{"compound": "monoclinic EuK2SiSe5", "space_group": "P2_1/c, monoclinic", "method": "r2SCAN+rVV10 shifted to the HSE06 gap", "calculated E_onset − Eg [eV]": 0.07, "direct optical absorption onset E_onset at 10 μm⁻¹ [eV]": 2.13, "direct absorption coefficient at 589 nm [per μm]": 7.9, "limiting efficiency of a 0.5-micrometre-thick solar cell based on the direct absorption spectrum [%]": 18.7}